We ran r2SCAN on Li3AlO2 in #164 and found that its modulus of rigidity (G) is 29 GPa and its E is 75.6 GPa.

When Ag2CdGeS4 in #33 is calculated with r2SCAN+rVV10, the modulus of rigidity (G) is 14 GPa and the E is 40 GPa.

We ran r2SCAN+rVV10 on GeSi2O6 in C2/c and found that its modulus of rigidity (G) is 28 GPa and its E is 65 GPa.

We ran r2SCAN on Bi9AuNb4W4O36 in #6 and found that its modulus of rigidity (G) is 49 GPa and its E is 120 GPa.

When A15 Mo3Ir is calculated with PBEsol, the modulus of rigidity (G) is 120 GPa and the E is 319 GPa.

We ran PBEsol on Y17Zr20N40 in R-3m and found that its modulus of rigidity (G) is 124 GPa and its E is 309 GPa.

When LaAu3O6 in #164 is calculated with r2SCAN, the modulus of rigidity (G) is 21 GPa and the E is 58 GPa.

When In4As3Se in I-42m is calculated with r2SCAN+rVV10, the modulus of rigidity (G) is 12 GPa and the E is 32 GPa.